DFT results

Q: What does mBJ give for TiGeSiO₆ in P2 (-1% biaxial strain parallel to (001)) (remark: doubtful)?
A: The hole mass (harmonic mean over directions) is 3.617 m_e.

Task: estimate the DFT (r2SCAN) result for ZrTiO₄ in Cmmm (-2% biaxial strain parallel to (001)).
Answer: hole mass (harmonic mean over directions) 1.853 m_e

Q: What does rev-vdW-DF2 give for WMoTe₄ in P-6m2 (+0.5% biaxial strain parallel to (0001)) (remark: doubtful)?
A: The hole mass (harmonic mean over directions) is 1.364 m_e.

Task: estimate the LDA (VWN) result for MgZnSe₂ in P3m1.
Answer: hole mass (harmonic mean over directions) 0.307 m_e

Task: estimate the DFT (PBEsol) result for MgZn4O5 in I-4m2 (+3% biaxial strain in the (110) plane).
Answer: hole mass (harmonic mean over directions) 0.516 m_e, energy relative to the unstrained cell 5.766 meV/atom and mean in-plane stress, positive in tension 2.546 GPa

Task: estimate the DFT (PBE) result for SrIn₂P₂ in P6₃/mmc (ε_[0001] = -1.5%, uniaxial).
Answer: hole mass (harmonic mean over directions) 0.080 m_e

Q: What does DFT (r2SCAN) give for CsO₃Cl in Pnma (+2.4% biaxial strain parallel to (001)) (remark: doubtful)?
A: The hole mass (harmonic mean over directions) is 5.229 m_e.

Q: What does DFT (PBE) give for BaSrTi₂O₆ in I4mm (-1.2% biaxial strain parallel to (001)) (remark: doubtful)?
A: The hole mass (harmonic mean over directions) is 1.246 m_e.

Task: estimate the DFT (PBE) result for HfZrGe2O8 in P-4m2.
Answer: hole mass (harmonic mean over directions) 1.643 m_e

Task: estimate the optB88-vdW result for LuLiH₂F₂ in R3m (remark: doubtful).
Answer: hole mass (harmonic mean over directions) 2.132 m_e

Task: estimate the LAK result for Ge₂SiN₄ in Cc (-4.5% biaxial strain parallel to (010)) (remark: doubtful).
Answer: hole mass (harmonic mean over directions) 1.196 m_e

Measurements on CdTe (F-43m) find a hole mass of 0.63 m_e.
Task: estimate the DFT (LDA) result for zinc-blende CdTe in F-43m.
Answer: hole mass (harmonic mean over directions) 0.137 m_e

Task: estimate the rVV10 result for ZnSn₃O₄ in P4mm (remark: doubtful).
Answer: hole mass (harmonic mean over directions) 0.913 m_e

Task: estimate the r2SCAN+D3(BJ) result for InGaSSe in R3m (-3% uniaxial strain along [11-20]).
Answer: hole mass (harmonic mean over directions) 0.355 m_e, energy relative to the unstrained cell 6.409 meV/atom and uniaxial stress, positive in tension -2.703 GPa

Q: What does WC give for HgGaO₂ in Cmmm (remark: doubtful: the gap is so narrow that the bands may be inverted)?
A: The hole mass (harmonic mean over directions) is 0.498 m_e.

Task: estimate the RPBE result for LaHfNO2 in Pmma.
Answer: hole mass (harmonic mean over directions) 0.611 m_e

Task: estimate the DFT (PBE) result for Ga₇AlN₈ in Cm (under uniaxial strain of -1.5% in the [010] direction, other dimensions fixed).
Answer: hole mass (harmonic mean over directions) 0.474 m_e, energy relative to the unstrained cell 2.836 meV/atom and uniaxial stress, positive in tension -5.100 GPa

Task: estimate the PBE+D4 result for Mg₃Zn₂O₅ in C2/m (-0.8% biaxial strain parallel to (001)) (remark: doubtful).
Answer: hole mass (harmonic mean over directions) 0.978 m_e

Q: What does DFT (PBEsol) give for H2InFeO4 in Pm (remark: doubtful)?
A: The hole mass (harmonic mean over directions) is 3.242 m_e.

Task: estimate the DFT (r2SCAN) result for TiSiC₂ in P3m1.
Answer: hole mass (harmonic mean over directions) 0.670 m_e

Q: What does DFT (PBEsol) give for Y2InGaO6 in P-6m2 (+1% biaxial strain in the (0001) plane)?
A: The hole mass (harmonic mean over directions) is 1.103 m_e, the energy relative to the unstrained cell is 1.634 meV/atom and the mean in-plane stress, positive in tension is 2.099 GPa.

Q: What does mBJ give for LiFeF₄ in I4₁/amd (at p = 2.5 GPa) (remark: not the ground state; doubtful)?
A: The hole mass (harmonic mean over directions) is 2.861 m_e.

Q: What does PW91 give for GaAlN2 in Cm?
A: The hole mass (harmonic mean over directions) is 0.582 m_e.

Q: What does DFT (PBE) give for AlTaO4 in Cmc21 (on the lattice of ScTaO4) (remark: doubtful)?
A: The hole mass (harmonic mean over directions) is 1.335 m_e.